Simulation summary

Crystal & Case & Theory & Remark & Result \\
\hline
the aqueous cleavage of the Si-Si bond of SiH(SiH3)2-SiH3 (a cluster model of silicon) by HF2⁻ & 4 further explicit waters, etchant at 1 mol/L, associative path & PBE0-D3(BJ)/SMD//B3LYP-D4 & this method missed its lab check & Gibbs energy barrier at 25 °C (largest rise from the reactants or any minimum reached first) 129.0 kJ/mol; log10 of the Eyring rate per bond in s⁻¹ (25 °C, 1 mol/L of etchant) -9.8 \\
Si-H bond cleavage of cluster SiH$_2$(CH$_3$)-H (H-rich SiC or SiCO model) by HF$_2$⁻(aq) & extra explicit waters: 3, etchant: 1 M, mechanism: associative & DLPNO-CCSD(T)/CBS//B3LYP-D4 plus ωB97M-V/SMD solvation & this method missed its lab check & Gibbs energy barrier at 25 °C (largest rise from the reactants or any minimum reached first) 87.7 kJ/mol; log10 of the Eyring rate per bond in s⁻¹ (25 °C, 1 mol/L of etchant) -2.6 \\
the aqueous cleavage of the Si-H bond of Si(OSiH3)2(SiH3)-H (a cluster model of silicon's native oxide) by OH⁻ with N(CH3)4⁺ & 3 further explicit waters, etchant at 1 mol/L, its parts already together, associative path & PBE0-D3(BJ)/SMD//B3LYP-D4 & this method missed its lab check & Gibbs energy barrier at 25 °C (largest rise from the reactants or any minimum reached first) 35.0 kJ/mol; log10 of the Eyring rate per bond in s⁻¹ (25 °C, 1 mol/L of preassociated etchant) 6.7 \\
hydrolysis of the Ge–Si bond in the SiGe cluster model Ge(SiH$_3$)(OH)$_2$-SiH$_3$ by H2O in aqueous solution & with 1 more explicit water, in pure H2O, direct path bypassing any adduct & PBE0-D3(BJ)/SMD//B3LYP-D4 & this method missed its lab check; ωB97M-V's barriers for Ge and SiGe are far above those from measured etch rates & Gibbs energy barrier at 25 °C (largest rise from the reactants or any minimum reached first) 161.5 kJ/mol; log10 of the Eyring rate per bond in s⁻¹ (25 °C, in pure water) -15.5 \\
W–O bond cleavage in WO$_2$(OH)-OWO$_2$OH (a cluster model of WO$_3$) by NH$_3$ in aqueous solution & plus 3 explicit H2O, etchant conc. 1 M, route beginning with attachment of the incoming group to the metal & ωB97M-V/C-PCM//B3LYP-D4 & this method missed its lab check; the metal has fewer neighbors than in many solids, so may react far more easily than its film; the metal may hold too few waters; ωB97M-V's barriers on metals are below measured ones; forms with a further bridge, which can be much lower, were left out & Gibbs energy barrier at 25 °C (largest rise from the reactants or any minimum reached first) 53.2 kJ/mol; log10 of the Eyring rate per bond in s⁻¹ (25 °C, 1 mol/L of etchant) 3.5 \\
H$_3$O⁺-assisted Si–O bond cleavage by H$_3$PO$_4$ in the low-k organosilicate cluster model Si(OSiH$_3$)(CH$_3$)$_2$-OSiH$_3$ in aqueous solution & 3 extra explicit H2O, preassociated etchant at 1 mol/L, alternative to the lowest path found, direct route, no adduct & ωB97M-V/C-PCM//B3LYP-D4 & this method missed its lab check & Gibbs energy barrier at 25 °C (largest rise from the reactants or any minimum reached first) 94.9 kJ/mol \\
aqueous-phase scission of the germanium–oxygen bond in Ge(OH)$_3$-OGe(OH)$_3$ (a molecular model for GeO$_2$) by the F⁻ ion & extra explicit waters: 2, etchant: 1 M, mechanism: associative & PBE0-D3(BJ)/SMD//B3LYP-D4 & this method missed its lab check & Gibbs energy barrier at 25 °C (largest rise from the reactants or any minimum reached first) 53.0 kJ/mol; log10 of the Eyring rate per bond in s⁻¹ (25 °C, 1 mol/L of etchant) 3.5 \\
hydrolysis of the Si–O bond in the SiO$_2$ cluster model Si(OH)$_2$F-OSi(OH)$_3$ by H2O in aqueous solution & 4 additional explicit water molecules, pure water, associative mechanism & PBE0-D3(BJ)/SMD//B3LYP-D4 & this method missed its lab check & Gibbs energy barrier at 25 °C (largest rise from the reactants or any minimum reached first) 55.6 kJ/mol; log10 of the Eyring rate per bond in s⁻¹ (25 °C, in pure water) 3.1 \\
Si–Si bond rupture in aqueous medium with HF$_2$⁻ as the etching species (silicon represented by the cluster SiH$_2$(SiH$_3$)–SiH$_3$) & 6 additional explicit water molecules, 1 M etchant, direct pathway without an adduct, not the lowest path found & PBE0-D3(BJ)/SMD//B3LYP-D4 & this method missed its lab check; rough, as a constrained structure stands in for a saddle & Gibbs energy barrier at 25 °C (largest rise from the reactants or any minimum reached first) 118.3 kJ/mol \\
aqueous-phase Sc–O bond scission by HF + H$_3$O⁺ in the Sc$_2$O$_3$ model cluster Sc(OH)$_2$(H$_2$O)-OSc(OH)$_2$(H$_2$O) & extra explicit H2O: 3, etchant: 1 M and pre-associated, path: alternative to the lowest found, first step: metal binds the incoming group & PBE0-D3(BJ)/SMD//B3LYP-D4 & this method missed its lab check; the metal has fewer neighbors than in many solids, so may react far more easily than its film; the metal may hold too few waters; ωB97M-V's barriers on metals are below measured ones; forms with a further bridge, which can be much lower, were left out & Gibbs energy barrier at 25 °C (largest rise from the reactants or any minimum reached first) 49.1 kJ/mol \\
aqueous cleavage of the Si-O bond of Si(NH2)2(OH)-OSiH3 (a cluster model of silicon oxynitride) by HO2⁻ (keeping its O-O bond) & extra explicit waters: 3, etchant: 1 M, mechanism: associative & r²SCAN-D4/SMD//B3LYP-D4 & this method missed its lab check; probably overstates the barrier, as another protonated group would leave first & Gibbs energy barrier at 25 °C (largest rise from the reactants or any minimum reached first, even off the path) 62.5 kJ/mol; log10 of the Eyring rate per bond in s⁻¹ (25 °C, 1 mol/L of etchant) 1.8 \\
the aqueous cleavage of the Ge-Ge bond of Ge(GeH3)(OH)2-GeH3 (a cluster model of germanium) by OH⁻ & 4 further explicit waters, etchant at 1 mol/L, associative path & PBE0-D3(BJ)/SMD//B3LYP-D4 & this method missed its lab check; ωB97M-V's barriers for Ge and SiGe are far above those from measured etch rates & Gibbs energy barrier at 25 °C (largest rise from the reactants or any minimum reached first) 67.0 kJ/mol; log10 of the Eyring rate per bond in s⁻¹ (25 °C, 1 mol/L of etchant) 1.1 \\
Ga-As bond oxidation in an aqueous medium with HO$_2$⁻ as the oxidant (GaAs represented by a Ga(OH)$_2$(H$_2$O)-AsH$_2$ cluster) & 3 additional explicit water molecules, 1 M etchant, stepwise oxidation, alternative to the lowest pathway found & r²SCAN-D4/SMD//B3LYP-D4 & this method missed its lab check; the metal has fewer neighbors than in many solids, so may react far more easily than its film; the metal may hold too few waters; ωB97M-V's barriers on metals are below measured ones & Gibbs energy barrier at 25 °C (largest rise from the reactants or any minimum reached first) 55.9 kJ/mol \\
aqueous cleavage of the Si-O bond of Si(C(CH3)3)(CH3)2-OSiH3 (a cluster model of a silylated oxide or low-k film) by water (helped by H3PO4) & direct reaction in 1 M etchant without forming an adduct, 3 extra explicit solvent waters & PBE0-D3(BJ)/SMD//B3LYP-D4 & this method missed its lab check & Gibbs energy barrier at 25 °C (largest rise from the reactants or any minimum reached first) 126.7 kJ/mol; log10 of the Eyring rate per bond in s⁻¹ (25 °C, 1 mol/L of etchant) -9.4 \\
silicon nitride Si-N scission by HF$_2$⁻ with NH$_4$⁺ (aqueous, cluster model Si(OH)$_2$F-NHSiH$_3$) & 3 additional explicit water molecules, 1 M preassociated etchant, associative pathway & ωB97M-V/SMD//B3LYP-D4 & this method missed its lab check; ωB97M-V's Si-N barriers are far below those from measured etch rates & Gibbs energy barrier at 25 °C (largest rise from the reactants or any minimum reached first) 42.2 kJ/mol; log10 of the Eyring rate per bond in s⁻¹ (25 °C, 1 mol/L of preassociated etchant) 5.4 \\
reaction of H$_3$O⁺(aq) with the MoO$_3$ model cluster MoO$_2$(OH)-OMoO$_2$OH that hydrolyzes the Mo–O bond & microsolvated by 3 additional H2O, c(etchant) = 1 mol/L, bond hydrolysis & PBE0-D3(BJ)/SMD//B3LYP-D4 & this method missed its lab check; the metal has fewer neighbors than in many solids, so may react far more easily than its film; the metal may hold too few waters; ωB97M-V's barriers on metals are below measured ones; forms with a further bridge, which can be much lower, were left out & Gibbs energy barrier at 25 °C (largest rise from the reactants or any minimum reached first) 66.7 kJ/mol; log10 of the Eyring rate per bond in s⁻¹ (25 °C, 1 mol/L of etchant) 1.1 \\
aqueous cleavage of the Si-O bond of Si(OH)2-O in the ring Si(OH)2O(SiH2O)2 (a cluster model of strained SiO2) by two HF & 3 additional explicit water molecules, 1 M preassociated etchant, associative pathway & ωB97M-V/SMD//B3LYP-D4 & this method missed its lab check & Gibbs energy barrier at 25 °C (largest rise from the reactants or any minimum reached first) 53.4 kJ/mol; log10 of the Eyring rate per bond in s⁻¹ (25 °C, 1 mol/L of preassociated etchant) 3.4 \\
Si–N bond cleavage in the silicon nitride cluster model Si(NH$_2$)(OH)$_2$-NHSiH$_3$ by HF with H$_3$PO$_4$ in aqueous solution & 3 additional explicit water molecules, 1 M preassociated etchant, associative pathway & ωB97M-V/SMD//B3LYP-D4 & this method missed its lab check; probably overstates the barrier, as another protonated group would leave first; ωB97M-V's Si-N barriers are far below those from measured etch rates & Gibbs energy barrier at 25 °C (largest rise from the reactants or any minimum reached first) 55.7 kJ/mol; log10 of the Eyring rate per bond in s⁻¹ (25 °C, 1 mol/L of preassociated etchant) 3.0 \\
reaction of the HF$_2$⁻ anion with SiH$_2$(OH)–SnH$_3$ (model compound for SiGeSn) that cleaves the Si–Sn linkage in water & 3 additional explicit water molecules, 1 M etchant, direct pathway without an adduct, not the lowest path found & DLPNO-CCSD(T)/CBS//B3LYP-D4 plus ωB97M-V/SMD solvation & this method missed its lab check & Gibbs energy barrier at 25 °C (largest rise from the reactants or any minimum reached first) 68.8 kJ/mol \\
Mo–O bond cleavage in MoO$_2$(OH)-OMoO$_2$OH (a cluster model of MoO$_3$) by HF in aqueous solution & etchant at 1 mol/L, no additional explicit waters, path with prior binding of the new group to the metal & ωB97M-V/C-PCM//B3LYP-D4 & this method missed its lab check; the metal has fewer neighbors than in many solids, so may react far more easily than its film; the metal may hold too few waters; ωB97M-V's barriers on metals are below measured ones; forms with a further bridge, which can be much lower, were left out & Gibbs energy barrier at 25 °C (largest rise from the reactants or any minimum reached first) 48.3 kJ/mol; log10 of the Eyring rate per bond in s⁻¹ (25 °C, 1 mol/L of etchant) 4.3 \\
oxidation of the Si-Si linkage in Si(SiH$_3$)(OH)$_2$-SiH$_3$ (a molecular model of silicon) in aqueous media with H$_2$O$_2$ as the oxidant & 1 additional explicit water molecule(s), etchant 1 mol/L, stepwise oxidation & r²SCAN-D4/SMD//B3LYP-D4 & this method missed its lab check & Gibbs energy barrier at 25 °C (largest rise from the reactants or any minimum reached first) 91.2 kJ/mol; log10 of the Eyring rate per bond in s⁻¹ (25 °C, 1 mol/L of etchant) -3.2 \\
In–As oxidation by Br$_2$(aq) in InAs modeled as the In(OH)$_2$(H$_2$O)-AsH$_2$ cluster & 3 additional explicit water molecules, 1 M etchant, stepwise oxidation & ωB97M-V/SMD//B3LYP-D4 & this method missed its lab check; rough, as its top isn't a saddle; the metal has fewer neighbors than in many solids, so may react far more easily than its film; the metal may hold too few waters; ωB97M-V's barriers on metals are below measured ones & Gibbs energy barrier at 25 °C (largest rise from the reactants or any minimum reached first) 4.7 kJ/mol; log10 of the Eyring rate per bond in s⁻¹ (25 °C, 1 mol/L of etchant) 12.0 \\
the aqueous cleavage of the Si-O bond of Si(CH2CH2CF3)(OH)2-OSiH3 (a cluster model of a low-k film or a silane's monolayer) by HF with H3O⁺ & 3 further explicit waters, etchant at 1 mol/L, its parts already together, associative path & r²SCAN-D4/SMD//B3LYP-D4 & this method missed its lab check & Gibbs energy barrier at 25 °C (largest rise from the reactants or any minimum reached first) 67.7 kJ/mol; log10 of the Eyring rate per bond in s⁻¹ (25 °C, 1 mol/L of preassociated etchant) 0.9 \\
reaction of the OH⁻ anion with Ge(OH)–OGeOH (model compound for GeO) that cleaves the Ge–O linkage in water & 3 additional explicit H₂O, etchant at 1 mol L⁻¹, alternative pathway (associative) rather than the lowest found & ωB97M-V/SMD//B3LYP-D4 & this method missed its lab check; rough, as a constrained structure stands in for a saddle & Gibbs energy barrier at 25 °C (largest rise from the reactants or any minimum reached first) 78.8 kJ/mol \\
the aqueous cleavage of the Si-N bond of Si(NH2)2(OH)-NHSiH3 (a cluster model of silicon nitride) by acid hydrolysis with H3O⁺ & 4 further explicit waters, etchant at 1 mol/L, an alternative to the lowest path found, associative path & ωB97M-V/C-PCM//B3LYP-D4 & this method missed its lab check; ωB97M-V's Si-N barriers are far below those from measured etch rates & Gibbs energy barrier at 25 °C (largest rise from the reactants or any minimum reached first) 78.5 kJ/mol \\
reaction of the OH⁻ anion with SiH$_2$(GeH$_3$)–GeH$_3$ (model compound for SiGe) that cleaves the Si–Ge linkage in water & no further explicit waters, etchant at 1 mol/L, an alternative to the lowest path found, direct path with no adduct & DLPNO-CCSD(T)/CBS//B3LYP-D4 plus ωB97M-V/SMD solvation & this method missed its lab check; with so few waters the barrier may be far off; ωB97M-V's barriers for Ge and SiGe are far above those from measured etch rates & Gibbs energy barrier at 25 °C (largest rise from the reactants or any minimum reached first) 35.8 kJ/mol \\
aqueous Ge–Ge hydrolysis of the germanium model cluster Ge(OH)$_2$F–GeH$_3$ & direct reaction in pure water with no adduct, 3 more waters included explicitly, alternative to the lowest route found & PBE0-D3(BJ)/SMD//B3LYP-D4 & this method missed its lab check; a structure keeps a stray imaginary mode; ωB97M-V's barriers for Ge and SiGe are far above those from measured etch rates & Gibbs energy barrier at 25 °C (largest rise from the reactants or any minimum reached first) 159.5 kJ/mol \\
H$_2$F$_3$⁻ pathway for Si–N cleavage of the SiO_xN_y model cluster Si(OSiH$_3$)$_2$(NH$_2$)-NHSiH$_3$ in water & extra explicit waters: 3, etchant: 1 M, mechanism: associative & LC-ωPBE-D3(BJ)/SMD//B3LYP-D4 & this method missed its lab check; probably overstates the barrier, as another protonated group would leave first; ωB97M-V's Si-N barriers are far below those from measured etch rates & Gibbs energy barrier at 25 °C (largest rise from the reactants or any minimum reached first) 46.1 kJ/mol; log10 of the Eyring rate per bond in s⁻¹ (25 °C, 1 mol/L of etchant) 4.7 \\
the aqueous cleavage of the Si-Ge bond of Si(GeH3)(OH)2-GeH3 (a cluster model of SiGe) by F⁻ & 1 further explicit water, etchant at 1 mol/L, associative path & LC-ωPBE-D3(BJ)/SMD//B3LYP-D4 & this method missed its lab check; with so few waters the barrier may be far off; ωB97M-V's barriers for Ge and SiGe are far above those from measured etch rates & Gibbs energy barrier at 25 °C (largest rise from the reactants or any minimum reached first) 23.9 kJ/mol; log10 of the Eyring rate per bond in s⁻¹ (25 °C, 1 mol/L of etchant) 8.6 \\
aqueous-phase scission of the silicon–oxygen bond in SiF$_3$-OSiH$_3$ (a molecular model for SiO$_2$) by the F⁻ ion & 4 additional explicit H₂O, etchant at 1 mol L⁻¹, alternative pathway (associative) rather than the lowest found & ωB97M-V/SMD//B3LYP-D4 & this method missed its lab check; rough, as a constrained structure stands in for a saddle & Gibbs energy barrier at 25 °C (largest rise from the reactants or any minimum reached first) 31.9 kJ/mol \\
the aqueous cleavage of the Si-O bond of Si(OSiH3)2(O⁻)-OSiH3 (a cluster model of SiO2 in an alkali) by acid hydrolysis with H3O⁺ & 3 further explicit waters, etchant at 1 mol/L, associative path & PBE0-D3(BJ)/SMD//B3LYP-D4 & this method missed its lab check & Gibbs energy barrier at 25 °C (largest rise from the reactants or any minimum reached first) 67.8 kJ/mol; log10 of the Eyring rate per bond in s⁻¹ (25 °C, 1 mol/L of etchant) 0.9 \\
the aqueous cleavage of the Si-N bond of Si(NH2)3-NH2 (a cluster model of silicon nitride) by water & 4 further explicit waters, in pure water, an alternative to the lowest path found, associative path & DLPNO-CCSD(T)/CBS//B3LYP-D4 plus ωB97M-V/SMD solvation & this method missed its lab check; ωB97M-V's Si-N barriers are far below those from measured etch rates & Gibbs energy barrier at 25 °C (largest rise from the reactants or any minimum reached first) 87.6 kJ/mol \\